Simulation summary

| formula | system | functional | magnetic moment summed over the atomic spheres of the SiHO at 90.25 fs [μ_B] | magnetic moment summed over the atomic spheres of the SiHO at 112.59 fs [μ_B] | magnetic moment summed over the atomic spheres of the SiHO at 136.32 fs [μ_B] |
|---|---|---|---|---|---|
| Si0.5Ge0.5(100)-(2×1) with one H per dimer atom plus 0.8 additional O per nm² | recoil ejection of SiHO from the surface, kick along the outward normal to the group SiHO as a whole with ligands that it shared with its neighbours, which has 1 Si-Si, 1 Si-Ge and 1 O-Si bonds to the surface and whose Si lies 1.38 Å below the highest atom, 1.22 nm² cell at 0 K, one trajectory after a recoil of 10.59 eV | r2SCAN molecular dynamics | 0.00 | 0.40 | 0.44 |